Computed values

At the DD-PBE0 + transition-state theory with r2SCAN prefactors level, H_i in a-In-Zn-O (In:Zn = 5:1) (mean over samples) (remark: a learned potential made the glass; the activation energy is too high, to judge by measurements) shows a lg(D / cm² s⁻¹) at 100 °C, Fermi level at EC, with trapping at charge -1 of -17.4, a lg(D / cm² s⁻¹) at 200 °C, Fermi level at EC, with trapping at charge -1 of -14.0, a lg(D / cm² s⁻¹) at 300 °C, Fermi level at EC, with trapping at charge -1 of -11.9 and a lg(D / cm² s⁻¹) at 400 °C, Fermi level at EC, with trapping at charge -1 of -10.3.
According to LDA on r2SCAN+rVV10 geometries, (111)-oriented polar orthorhombic Hf0.5Zr0.5O2 (space group Pca2_1) between short-circuited (0001)-oriented ruthenium electrodes (6 cation planes thick, ordered alloy, hcp Ru strained to fit the film, abrupt single-domain model, polarization counted from cubic fluorite, with 1/2 O removed and 1/2 N added for each outermost cation at its top interface, at the bottom electrode) (remark: the same calculation in r2SCAN+rVV10 missed its lab check; includes any change in the interface's bonding) has a change in electron barrier height on polarisation reversal (pointing away from the electrode minus towards it) of -0.23 eV.
According to DFT-LDA, a rutile TiO2/GeO2 (110) superlattice (1 and 3 cation planes in turn, stress-free, space group Pmm2, the ideal rutile cell's axes a ≤ b) (remark: not checked against measurements; functionals disagree on whether it's polar; undoped rutile TiO2 comes out much too soft) has an average a-axis polar displacement of titanium atoms of 0.000 Å, a mean polar displacement Δ_Ti along b of 0.000 Å and a polar displacement parallel to c averaged over titanium sites of 0.015 Å.
According to r2SCAN+rVV10, a bilayer of α-In2Se3 (fourfold side down) with its upper layer shifted 5/12 of the cell's long diagonal from AbBcA AbBcA stacking (sites lettered from the bottom, anions in capitals, AbBcA BcCaB is at 1/3) (remark: not checked against measurements; rough, as the gap is nearly or fully closed; a layer's own planes slip at some shifts, so it may keep its form only by symmetry) has an energy relative to AbBcA BcCaB stacking of 11.25 meV per unit cell, an interlayer separation measured between the facing planes of atoms of 3.135 Å and an electrostatic potential step Δφ across the slab (vacuum above minus below) of -2493.9 mV.
According to HSE06-D3(BJ)//r2SCAN+rVV10, the etch step (*CH2)(*O)2SiF + H2O(g) → (*O)2SiF(OH) + *CH3 (H2O breaking the Si-C back bond; CH2 in place of one of the site's O neighbours) on OH-covered SiO2 (101) surface (α-cristobalite model) with 4.9 (Si-O)3Si-OH groups per nm² (1.63 nm² cell) (remark: r2SCAN+rVV10 missed its lab check on barriers) has an intrinsic activation energy (relative to the adsorbed reactant) of 2.56 eV, a transition-state energy relative to the separated reactants of 1.97 eV and a reverse reaction barrier of 1.94 eV.
At the CCSD(T)//ωB97X-D3(BJ) level, GeH3(NCO)(g) dissociating to GeH3(g) and NCO(g) (remark: not checked against measurements) shows an energy required to break the bond at T = 0 K of 4.21 eV.
According to HSE06 hybrid DFT, a Ga dangling bond (backed by three N) with added H near the interface of Al2O3 on Al0.25Ga0.75N(0001) (0.8 Å into the Al0.25Ga0.75N from interface 1, the Ga face, (0001), of Al0.25Ga0.75N against Al2O3) (remark: one site in one model; a metastable level; a lower structure may be missing; the passivant doesn't stay bonded at the defect; the defect moves or rebonds away from this site; this method missed its lab check) has an ε(+2/+1) − E_VBM, Al0.25Ga0.75N of 2.28 eV and an ε(+1/0) − E_VBM, Al0.25Ga0.75N of 0.75 eV.
According to r2SCAN+rVV10//rev-vdW-DF2, the reaction Ru(dmpd)2(g) + 7 N2H4(g) → Ru(s) + 14 HCN(g) + 18 H2(g) (dmpd: 2,4-dimethylpentadienyl) (remark: this method missed its lab check, putting depositions too far uphill) has a ΔE_elec of reaction of 20.23 eV, a free energy of reaction, ΔGr, at 200 °C and a partial pressure of 1 bar for each gas of -0.66 eV, a free energy of reaction, ΔGr, at 300 °C and a partial pressure of 1 bar for each gas of -4.01 eV and a free energy of reaction, ΔGr, at 400 °C and a partial pressure of 1 bar for each gas of -7.41 eV.
According to PBEsol ΔSCF on r2SCAN+rVV10 geometries, a surface Al atom (bonded to 6 Ni and 4 Al, and to W of the adsorbate; 0.1 Å above the adsorbate-free surface's top heavy atom) beside reacted W(CO)6 (split into C5O5W (on Al and Ni) and CO (on Ni)) on clean NiAl(110) (coverage 1.08 per nm²) (remark: its lab check passed, but had no case like this; other products may be lower) has an Al 2p3/2 chemical shift referenced to the substrate's own Al 2p3/2 line of 0.00 eV.
At the HSE06 hybrid DFT level, PtSbSe (#198) (r2SCAN structure) shows a product of bulk resistivity and electron mean free path, ρ₀λ, for constant mean free path of 22.5 ×10⁻¹⁶ Ω m².
At the r2SCAN meta-GGA level, an O atom (bonded to 1 In and 3 Zn; 1.82 Å from the defect) at an O vacancy (charge +2; the missing O was bonded to 2 In and 2 Zn; nearest metals In at 1.6 Å, Zn at 2.8 Å, In at 2.8 Å, Zn at 3.2 Å and Zn at 3.2 Å) in amorphous In-Zn oxide (In:Zn = 1:3) (remark: such values missed their lab check; a learned potential made the glass; includes a lasting rearrangement of the glass; the sign means little, as η is near 1) shows an oxygen-17 quadrupolar coupling C_Q of 4.15 MHz and a quadrupolar asymmetry parameter ηQ of 0.99.
At the HSE06 (relaxed in HSE06) level, a-In-Ga-Zn-O (In:Ga:Zn = 10:1:1) containing an O_i defect (at a site where it rests at charge 0 as a peroxide ion, with O bonded to In at 2.12 Å, Ga at 2.15 Å, and O bonded to In at 2.17 Å, In at 2.18 Å, Fermi level at the conduction band minimum, against ½O2) (remark: a learned potential made the glass; not checked against measurements, and a related check on crystals missed; one site in one model; a lower form of another sort isn't counted) shows an energy of formation for charge state -1 of 0.44 eV.
At the B3LYP-D4/C-PCM level, the fourth intermediate in the aqueous cleavage of the Si-N bond of SiF3-N(SiH3)2 (a cluster model of silicon nitride) by NH2O⁻ (3 further explicit waters, etchant at 1 mol/L, associative path; at this point: adduct) shows a Si–N_LG distance (LG: leaving group) of 1.870 Å.
According to r2SCAN+rVV10, the reaction O(surface) + 1/2 S2(g) → S(surface) + 1/2 O2(g) on initially bare amorphous InGaZnO4, after replacing 0.9 O per nm² by S (1.16 nm² cell) (remark: not checked against measurements; one patch of a glass that a learned potential made) has an average reaction energy from zero to this coverage of 0.22 eV.
According to r2SCAN+rVV10, the etch step (*O)(*Si)(*SiCl)SiCl + Cl2(g) → (*Si)(*SiCl)SiCl2 + *OCl (Cl2 breaking the Si-O back bond; O inserted in one of its back bonds) on Si(100)-(2×1), with one Cl on each dimer atom (1.18 nm² cell) (remark: its k-points omit Γ, so the gap may be too wide) has an E_HOMO (slab, before reaction, vs. vacuum) of -6.27 eV, a LUMO level of the slab before the etch step (E_vac = 0) of -4.56 eV, an E_HOMO − E_vac of the slab (after the step, any gaseous product desorbed) of -6.26 eV and a lowest unoccupied orbital energy ε_LUMO of the slab relative to E_vac (post-step, any volatile product removed) of -4.72 eV.
At the r2SCAN meta-GGA level, an O atom (bonded to 3 In and 1 Zn at 1.94 to 2.29 Å) in indium zinc oxide (amorphous, 2 In per 1 Zn) (defect-free, quenched sample 1) (remark: such values missed their lab check; a learned potential made the glass) shows an oxygen-17 quadrupolar coupling C_Q of -2.33 MHz and a quadrupolar asymmetry parameter ηQ of 0.49.